Compound & Case & Method & Remark & Result \\
\hline
TiN(111) capped by 1 ML O in the next-layer N positions, with one in three O bearing H & reaction O-H* + Hf(MeCp)2Me2 → O-Hf(MeCp)Me2* + MeCpH (Hf(MeCp)2Me2 = dimethylbis(methylcyclopentadienyl)hafnium), in-plane cell area 1.62 nm², pressure of the gas 10 Pa & transition-state theory on rev-vdW-DF2//r2SCAN+rVV10 & this method missed its lab check on sticking probabilities; a higher saddle may lie on the way; an unconfirmed saddle; with estimated vibrations & log10 of the rate constant of the reaction from the adsorbed state in s⁻¹ (250 °C) -2.3 \\
bare W(110) & reaction SiMe2(tBu)(NMe2) → C8H20NSi* + H* (by C-H scission; SiMe2(tBu)(NMe2) = (tert-butyl)(dimethylamino)dimethylsilane), 1.13 nm² cell, gas at 10 Pa & transition-state theory on r2SCAN+rVV10 & this method missed its lab check on sticking probabilities; assumes that the H is carried off & log10 of the net rate per site in s⁻¹, ignoring competing reactions (150 °C) 4.3; log10 of the net rate per site in s⁻¹, ignoring competing reactions (250 °C) 4.3; log10 of the net rate per site in s⁻¹, ignoring competing reactions (350 °C) 4.0; log10 of the net rate per site in s⁻¹, ignoring competing reactions (450 °C) 3.4 \\
bare Ru(0001) & reaction C6H9* + H2O → BuCCH + OH* at a full inhibitor layer of 1-hexyne (bound by BuCCH → C6H9* + ½ H2; 6.3 per nm²), 1.57 nm² cell & r2SCAN+rVV10 & this method missed its lab check on layers' densities and losses; other bonds change too & reaction energy (from the separated reactants to the adsorbed products) 0.45 eV; reaction energy (from the separated reactants to the separated products) 2.38 eV; desorption energy of the gaseous product 1.93 eV \\
Cl-terminated monoclinic HfO2(-111) (2.3 terminal and 6.9 bridging Cl nm⁻²) & reaction Cl* + Hf(MeCp)2Me(OMe) → Me* + Hf(MeCp)2Cl(OMe) (Hf(MeCp)2Me(OMe) = methoxo(methyl)bis(methylcyclopentadienyl)hafnium), 1.31 nm² supercell & r2SCAN+rVV10 & includes the strain of a crowded layer & Hf-Cl distance at the transition state (a bond that the reaction forms) 3.09 Å; C-Hf distance at the transition state (a bond that the reaction forms) 2.36 Å; Hf-C distance at the transition state (a bond that the reaction breaks) 2.71 Å; Cl-Hf distance at the transition state (a bond that the reaction breaks) 2.62 Å; lower bound on the transition state's imaginary frequency 58 cm-1; zero-point correction to the transition-state energy (relative to the separated reactants) 0.11 eV \\
amorphous SiO2 surface bearing 4.1 OH groups per nm² & reaction Mo(MeCp)(CO)2(NO) → Mo(MeCp)(CO)(NO)* + CO (Mo(MeCp)(CO)2(NO) = dicarbonyl(methylcyclopentadienyl)(nitrosyl)molybdenum) at a full inhibitor layer of bis(dimethylamino)dimethylsilane (bound by SiMe2(NMe2)2 + H* → SiC4H12N* + C2H7N; 2.1 per nm²), in-plane cell area 1.45 nm², pressure of the gas 10 Pa & transition-state theory on optB88-vdW//r2SCAN+rVV10 & not checked against measurements; an unconfirmed saddle; one patch of a glass that a learned potential made; the slab has a lower form; with estimated vibrations & log10 of the rate constant of the reaction from the adsorbed state in s⁻¹ (250 °C) -9.3 \\
clean Co(0001) surface & reaction Ru(PhEt)(Et-chd) → Ru(Et-chd)* + PhEt* (Ru(PhEt)(Et-chd) = (1-ethyl-1,4-cyclohexadiene)(ethylbenzene)ruthenium), in-plane cell area 1.47 nm², pressure of the gas 10 Pa & transition-state theory on r2SCAN+rVV10 & this method missed its lab check on sticking probabilities; from a constrained structure, not a true saddle; with estimated vibrations & log10 of the reverse rate constant in s⁻¹ (250 °C) 4.0; log10 of the reaction probability per collision (250 °C) 0.0 \\
Si(110) surface with each topmost Si atom capped by one hydrogen atom & reaction Mo(CO)6 → Mo(CO)5* + CO, 1.25 nm² supercell & r2SCAN+rVV10 & - & Mo-C distance at the transition state (a bond that the reaction breaks) 3.15 Å; lower bound on the transition state's imaginary frequency 71 cm-1; zero-point correction to the transition-state energy (relative to the separated reactants) -0.03 eV \\
clean Cu(111) surface & reaction [C3H7O]* + Hf(NMe2)4 → NMe2* + [C3H7O]Hf(NMe2)3 (Hf(NMe2)4 = tetrakis(dimethylamido)hafnium) at a full inhibitor layer of isopropanol (bound by iPrOH → C3H7O* + ½ H2; 3.4 per nm²), in-plane cell area 1.48 nm², pressure of the gas 10 Pa & transition-state theory on rev-vdW-DF2//r2SCAN+rVV10 & not checked against measurements; from a constrained structure, not a true saddle; with estimated vibrations & log10 of the net rate per site in s⁻¹, ignoring competing reactions (150 °C) -10.6; log10 of the net rate per site in s⁻¹, ignoring competing reactions (250 °C) -9.6; log10 of the net rate per site in s⁻¹, ignoring competing reactions (350 °C) -8.9 \\